Computed values

HSE06 run on GdNaAs₂O₇ (space group C2) finished: calculated band gap = 5.68 eV
r²SCAN run on KPtTeO6 (space group P312) finished: calculated band gap = 0.00 eV
r²SCAN run on Ir₅Ti (space group Cmmm) finished: calculated band gap = 0.00 eV
r²SCAN run on Pd₃La₂Ca₂ (space group R3̄m) finished: calculated band gap = 0.00 eV
r²SCAN run on SnNiThH₂ (space group P6₃/mmc) finished: calculated band gap = 0.00 eV
HSE06 run on CuPt₂Co (space group I4/mmm) finished: calculated band gap = 0.00 eV
HSE06 run on ReK₂I₂Br₄ (space group C2/m) finished: calculated band gap = 2.64 eV
r²SCAN run on Sc₃YSe₄ (space group Cmmm) finished: calculated band gap = 0.00 eV
r²SCAN run on Mo₃Rb₂O₁₀ (space group C2/c) finished: calculated band gap = 3.80 eV
HSE06 run on Zr₂NpK₃S₆ (space group C2/m) finished: calculated band gap = 0.00 eV
HSE06 run on C7H4AgBrO3 (space group P21/c) finished: calculated band gap = 3.60 eV
HSE06 run on SrPt2ZnSi2 (space group P-3m1) finished: calculated band gap = 0.00 eV
r²SCAN run on PtNi₂Y₂ (space group Immm) finished: calculated band gap = 0.00 eV
r2SCAN+U run on Pu₂CaF₁₁ (space group Ibam) finished: calculated band gap = 0.00 eV
HSE06 run on C₁₆H₁₆Np (space group P2₁/c) finished: calculated band gap = 2.49 eV
r2SCAN+rVV10 run on InCuTeS (space group R3m) finished: calculated band gap = 0.00 eV
r²SCAN run on In₈IrY₂ (space group P4/mmm) finished: calculated band gap = 0.00 eV
HSE06 run on Cs2AgCeI6 (space group Fm-3m) finished: calculated band gap = 3.80 eV
HSE06 run on ordered Ba₀.₅Sr₀.₅As (space group P6̄2m) finished: calculated band gap = 0.92 eV
HSE06 run on CrZn₄Se₅ (space group Cm) finished: calculated band gap = 0.69 eV
HSE06 run on UPm₂Tl₂S₆ (space group C2/m) (remark: 4f levels left out) finished: calculated band gap = 2.48 eV
HSE06 run on Pu₂PaRb₃Te₆ (space group C2/m) finished: calculated band gap = 0.46 eV
HSE06 run on phenakite-type ZnLiPO₄ finished: calculated band gap = 6.26 eV
HSE06 run on ZrMgLa₂O₆ (space group R3̄) finished: calculated band gap = 6.05 eV